| crystal | symmetry | functional | result |
|---|---|---|---|
| Li2Fe3SbO8 | P6_3mc, hexagonal | r2SCAN+U | largest atomic moment 3.95 μB; magnetisation 0.00 T; lead of parallel spins over the best other order -22 meV per magnetic atom |
| U5IrBi3 | P6_3/mcm, hexagonal | DFT-PBE | largest atomic moment 2.65 μB; magnetisation 0.73 T; size of the spin polarisation at Fermi level 69 %; lead of parallel spins over the best other order 42 meV per magnetic atom |
| MnReBr6 | P-62m, hexagonal | r2SCAN+U | largest atomic moment 4.44 μB; magnetisation 0.00 T; lead of parallel spins over the best other order -201.4 meV per magnetic atom |
| TiMnFeSi | F-43m, cubic | DFT-r2SCAN | largest atomic moment 0.83 μB; magnetisation 0.25 T; size of the spin polarisation at Fermi level 98 %; lead of parallel spins over the best other order 32 meV per magnetic atom |
| K2CuBr2Cl2 | Cmmm | r2SCAN+rVV10 | largest atomic moment 0.51 μB; magnetisation 0.00 T; lead of parallel spins over the best other order -17 meV per magnetic atom |
| TaNiIr2 | Cmcm, orthorhombic | DFT-r2SCAN | largest atomic moment 0.39 μB; magnetisation 0.13 T; size of the spin polarisation at Fermi level 0.0 %; lead of parallel spins over the best other order 5.1 meV per magnetic atom |
| Pb2TiVO6 | I4mm, tetragonal | DFT-r2SCAN | largest atomic moment 0.69 μB; magnetisation 0.00 T; lead of parallel spins over the best other order -10 meV per magnetic atom |
| Li3CuFe2O6 | C2/m, monoclinic | r2SCAN+U | largest atomic moment 3.99 μB; magnetisation 0.00 T; lead of parallel spins over the best other order -7 meV per magnetic atom |
| Mn3Ag3SbAs2 | P-62m, hexagonal | DFT-r2SCAN | largest atomic moment 3.95 μB; magnetisation 0.00 T; size of the spin polarisation at Fermi level 0.0 %; lead of parallel spins over the best other order -199.1 meV per magnetic atom |
| MnTlAs | P4/nmm, tetragonal | DFT-r2SCAN | largest atomic moment 3.89 μB; magnetisation 0.00 T; size of the spin polarisation at Fermi level 0.0 %; lead of parallel spins over the best other order -362 meV per magnetic atom |
| SrFe2PdO5 | P4/mbm | DFT-r2SCAN | largest atomic moment 3.63 μB; magnetisation 0.00 T; lead of parallel spins over the best other order -274 meV per magnetic atom |
| Li3FeO4 | Cmmm, orthorhombic | r2SCAN+U | largest atomic moment 2.53 μB; magnetisation 0.00 T; size of the spin polarisation at Fermi level 0.0 %; lead of parallel spins over the best other order -5.1 meV per magnetic atom |